corundum-structured In$_{2}$O$_{3}$ (0001) covered by Rh (111) by r2SCAN+rVV10 with HSE06 band edges → n-type SBH 0.195 eV
amorphous Ga2O3 on GaN by r2SCAN with hybrid band edges (remark: a learned potential made the glass; this method failed a lab check: barrier for electrons) → conduction band offset (insulator relative to the semiconductor) 0.447 eV; vs experiment: the interface of GaN with Ga2O3: conduction band offset 0.3 eV (Ga2O3's edge is the higher, electron-beam evaporated Ga2O3, XPS)
Pm-3m TaIr3(110) on Ia-3 Dy2O3(110) by r2SCAN+rVV10 with HSE06 band edges (remark: this method failed a lab check: a barrier's change between two metals on one substrate; 4f levels left out) → n-type SBH 1.51 eV, p-type SBH 3.98 eV
Fm-3m Rh (111)/P-3m1 BaMg$_{2}$As$_{2}$ (0001) interface by r2SCAN+rVV10 with HSE06 band edges (remark: this method failed a lab check: a barrier's change between two metals on one substrate) → n-type SBH 0.566 eV, p-type SBH 1.01 eV
Pm-3m NbRh3(110) on C2/m Al2O3(100) by r2SCAN+rVV10 with HSE06 band edges (remark: this method failed a lab check: a barrier's change between two metals on one substrate) → n-type SBH 2.50 eV, p-type SBH 4.14 eV
Y/ZnS (001) interface by r2SCAN with HSE06 band edges (remark: this method failed a lab check: a barrier's change between two contacts on one III–V crystal; this method failed a lab check: a barrier's change between two nitrides or other such compounds on Si or Ge) → n-type SBH 0.826 eV, p-type SBH 2.53 eV
Fm-3m Ni (100)/Pnma CaMnO$_{3}$ (010) interface by r2SCAN+rVV10 with HSE06 band edges (remark: this method failed a lab check: a barrier's change between two metals on one substrate) → n-type SBH -0.185 eV, p-type SBH 2.10 eV
Fm-3m Pt (100)/Pnnm PtO$_{2}$ (110) interface by r2SCAN+rVV10 with HSE06 band edges (remark: this method failed a lab check: a barrier's change between two metals on one substrate) → n-type SBH 0.832 eV, p-type SBH 1.28 eV
monolayer GaS on Cu(100) by r2SCAN+rVV10 with HSE06 band edges (remark: this method failed a lab check: a barrier's change between two contacts, against spectra) → n-type SBH 0.584 eV, p-type SBH 2.69 eV
GeS monolayer/Ti$_{2}$CCl$_{2}$ interface by r2SCAN+rVV10 with HSE06 band edges (remark: this method failed a lab check: a barrier's change between two contacts, against spectra) → n-type SBH 1.56 eV, p-type SBH 0.839 eV
P63/mmc Be(10-11) on I4/mmm Ca4As2O(101), fit 3 by r2SCAN+rVV10 with HSE06 band edges (remark: this method failed a lab check: a barrier's change between two metals on one substrate) → n-type SBH 0.623 eV, p-type SBH 1.24 eV
In(101) on Sr-ended SrZrO3(010) (orthorhombic perovskite structure) by r2SCAN+rVV10 with HSE06 band edges → n-type SBH 1.54 eV
Fm-3m LaSe (100)/Cmce LaOS (201) interface by r2SCAN+rVV10 with HSE06 band edges (remark: this method failed a lab check: a barrier's change between two metals on one substrate) → n-type SBH 0.435 eV, p-type SBH 2.08 eV
ErSi on BeTe(001) by r2SCAN with HSE06 band edges (remark: this method failed a lab check: a barrier's change between two contacts on one III–V crystal; this method failed a lab check: a barrier's change between two nitrides or other such compounds on Si or Ge; 4f levels left out) → n-type SBH 1.37 eV, p-type SBH 1.04 eV
Fm-3m YH$_{2}$ (111)/Fm-3m CeO$_{2}$ (111) interface by r2SCAN+rVV10 with HSE06 band edges (remark: this method failed a lab check: a barrier's change between two metals on one substrate) → n-type SBH 0.752 eV, p-type SBH 2.73 eV
Gd3Si5 on AlSb(110) by r2SCAN with HSE06 band edges (remark: this method failed a lab check: a barrier's change between two contacts on one III–V crystal; this method failed a lab check: a barrier's change between two nitrides or other such compounds on Si or Ge; 4f levels left out) → n-type SBH 0.817 eV, p-type SBH 0.754 eV